* bare amorphous InGaZnO4, surface Zn atom (bonded to 3 O, and to C and Zn of the adsorbate; 1.4 Å below the adsorbate-free surface's top heavy atom) beside intact adsorbed ZnEt2, coverage 0.86 per nm²: r²SCAN on r²SCAN+rVV10 geometries (remark: one small patch, and a learned potential made the glass; at best metastable, as a reacted form is lower) atoms-in-molecules (AIM) charge on Zn in the ground state 1.19 e, Q$_{Bader}$ of Zn (final state, incl. core-hole charge) 1.74 e
* ZnO, zinc–silver complex ($\mathrm{Zn_{i}}$–$\mathrm{Ag_{Zn}}$), charge +1, atom: Zn with 4 O at 1.88 to 2.07 Å, 1 Ag at 2.40 Å and 3 Zn at 2.61 to 2.70 Å, part of the defect: r²SCAN QTAIM atomic charge of Zn in the ground state 1.21 e, Zn Bader charge variation ΔQ with respect to the perfect lattice -0.06 e